| Compound | Theory | Remark | ΔE$_{f}$ [eV/atom] |
|---|---|---|---|
| Ni$_{3}$O$_{4}$ spinel | r2SCAN meta-GGA | doubtful: it includes the strain energy of another functional's geometry | -0.93 |